ordered Mg0.5Zn0.5 in Pmma
functional: r2SCAN
total magnetic moment per atom: 0.0 μB per atom

MoO3 in Cm
functional: r2SCAN+D4
total magnetic moment per atom: 0.0 μB per atom

Ba1 Ge2 Mg2 in I4/mmm
functional: r2SCAN+rVV10
total magnetic moment per atom: 0.0 μB per atom

Be4 O5 Pd1 in P4_2/mmc
functional: r2SCAN
total magnetic moment per atom: 0.0 μB per atom

Hg2MoO4 (mercurous molybdate) in C2/c
functional: r2SCAN
total magnetic moment per atom: 0.0 μB per atom

Cu3 Sr1 Zn2 in P6/mmm
functional: r2SCAN
total magnetic moment per atom: 0.0 μB per atom

Au1 Cd1 Sr1 in Pnma
functional: r2SCAN
total magnetic moment per atom: 0.0 μB per atom

Ba2 Cu2 Hg1 in R-3m
functional: r2SCAN
total magnetic moment per atom: 0.1 μB per atom

As1 Rh1 S1 in Pmn2_1
functional: r2SCAN
total magnetic moment per atom: 0.0 μB per atom

Pa1 Si1 in Cmcm
functional: r2SCAN
total magnetic moment per atom: 0.0 μB per atom

As4 Be2 Ca3 Cu2 in P-3m1
functional: r2SCAN+rVV10
total magnetic moment per atom: 0.0 μB per atom

Ga1 Pd2 Sb1 in Pmn2_1
functional: LDA
total magnetic moment per atom: 0.0 μB per atom